Simulation summary

NiAl (CsCl prototype), Σ5 (210)[001] symmetric tilt GB, Zr on Ni site, area per solute atom of 0.73 nm² by RPBE (remark: not checked against measurements; a lower, rearranged form isn't counted) → E_seg,min (from a substitutional site in bulk NiAl, negative if bound) -1.35 eV